Computed values

| Crystal | System | Functional | Remark | Initial-state O 1s binding-energy shift (relative to its element's mean in the defect-free film) [eV] |
|---|---|---|---|---|
| a-InGaZnO4 (low density, 4.75 g/cc) | O atom (neighbours Ga at 1.86 Å (which has 4 O), Ga at 1.88 Å (4 O), In at 2.16 Å (5 O)), quenched sample no. 2, free of defects | DFT (r2SCAN) | not checked against measurements; a learned potential made the glass | 0.51 |